First-principles data

Within hybrid DFT (HSE06), Na$_{2}$TiO$_{3}$ (C2/c) is found to have a theoretical energy band gap of 5.46 eV. Ni$_{3}$Cu$_{4}$ (R3m) was studied in DFT (r2SCAN), where its density of states within about 0.4 eV of the Fermi energy equals 0.708 states/eV per atom, its spin polarization near E$_{F}$ equals -51.92 % and its maximum local spin moment equals 0.732 μB. Within DFT (r2SCAN), a neutral Hg vacancy (site 1 of 3) in CdHg$_{3}$ZnSe$_{5}$ (Imm2) (30 atoms per supercell) is found to have a mean outward displacement of first-shell atoms from the defect site of -0.244 Å and a maximum atomic displacement in the host lattice of 0.248 Å. the Sc$_{5}$ZrSb$_{6}$(010) surface (C2/m) (film thickness 18.4 Å) was studied in DFT-PBEsol, where its density of states within about 0.2 eV of the Fermi energy equals 0.352 states/eV per atom. Within HISS, Cr substituting for Mo in Ti2MoPd (P4/mmm) (1 in 8) is found to have a density of states within about 0.4 eV of the Fermi energy of 0.447 states/eV per atom. Within hybrid DFT (HSE06), the BaIr$_{2}$BAs(100) surface (I4mm) (film thickness 7.9 Å) is found to have a density of states within about 0.2 eV of the Fermi energy of 0.339 states/eV per atom. Within DFT-PBEsol, a (10-10) film of GdPdSb (about 8 Å thick, with Ni for the outermost Pd) is found to have an average distance from each atom to its closest neighbor of 2.641 Å, a thickness between the outermost atoms of 6.642 Å and a separation between a replacement atom and the closest atom in the rest of the thin film of 2.472 Å. ordered HfS$_{0.5}$Se$_{1.5}$ (P2/m) was studied in HSE06+D3, where its lattice constant a equals 6.296 Å, its lattice constant b equals 3.706 Å, its c equals 12.83 Å, its crystallographic density D$_{x}$ equals 6.946 g/cc, its average distance from each atom to its closest neighbor equals 2.604 Å and its angle between the a and c axes of the conventional cell equals 90.16 °.